compound  symmetry  system  theory  electron affinity [eV]  measured
(112̄0) wurtzite cadmium selenide surface  -  6.4 Å thick layer  PBEsol  4.09  CdSe (wurtzite, P63mc): electron affinity 4.95 eV (300 K)
(112̄0) PbSnSe₂ surface  R3̄m, No. 166  8.7 Å thick layer  r2SCAN  3.62  -